Q: What does MACE-MPA-0 (machine-learned potential) give for Ti7Ag3Al4 (space group P4mm)?
A: The lowest optical-branch frequency at the BZ center (negative for an imaginary mode) is 44.87 1/cm.